MnFe₆Ga₆ [Immm]
functional: DFT-r2SCAN
Vzz(Mn): 0.90 ×10²¹ V/m²
EFG asymmetry parameter η at the Mn site: 0.83
Mn quadrupolar coupling magnitude: 7.16 MHz
highest NQR transition frequency for Mn: 1.95 MHz

BaCuZn₂ [R3m]
functional: DFT-r2SCAN
Vzz(Ba): -15.8 ×10²¹ V/m²
EFG asymmetry parameter η at the Ba site: 0.00
Ba quadrupolar coupling magnitude: 90.2 MHz
highest NQR transition frequency for Ba: 45.1 MHz
Vzz(Cu): 5.93 ×10²¹ V/m²
EFG asymmetry parameter η at the Cu site: 0.00

Na2Ba3Cr4F20 [P21/c]
functional: r2SCAN+U
Vzz(Na): 1.27 ×10²¹ V/m²
EFG asymmetry parameter η at the Na site: 0.60
Na quadrupolar coupling magnitude: 3.19 MHz
highest NQR transition frequency for Na: 1.69 MHz

Y4InGa12 [Im-3m]
functional: DFT-r2SCAN
Vzz(Y): 5.91 ×10²¹ V/m²
EFG asymmetry parameter η at the Y site: 0.00
Vzz(In): 0.00 ×10²¹ V/m²

Ac₃MoO₆Cl₃ [P6₃/m]
functional: DFT-r2SCAN
Vzz(O): 4.90 ×10²¹ V/m²
EFG asymmetry parameter η at the O site: 0.70
O quadrupolar coupling magnitude: 3.03 MHz
highest NQR transition frequency for O: 0.843 MHz
Vzz(Cl): -2.95 ×10²¹ V/m²
EFG asymmetry parameter η at the Cl site: 0.46

As₂Te₂S [R-3m]
functional: r2SCAN+rVV10
Vzz(As): 0.53 ×10²¹ V/m²
EFG asymmetry parameter η at the As site: 0.00
As quadrupolar coupling magnitude: 3.97 MHz
highest NQR transition frequency for As: 1.99 MHz
Vzz(Te): -7.08 ×10²¹ V/m²
EFG asymmetry parameter η at the Te site: 0.00

CH₆N₅NaO₃ [C2/c]
functional: r2SCAN+rVV10
Vzz(C): -1.17 ×10²¹ V/m²
EFG asymmetry parameter η at the C site: 0.51

Rb4PbNp3O12 [Im-3m]
functional: r2SCAN+U
Vzz(Rb): 3.35 ×10²¹ V/m²
EFG asymmetry parameter η at the Rb site: 0.00
Rb quadrupolar coupling magnitude: 10.8 MHz
highest NQR transition frequency for Rb: 5.40 MHz
Vzz(Pb): 0.00 ×10²¹ V/m²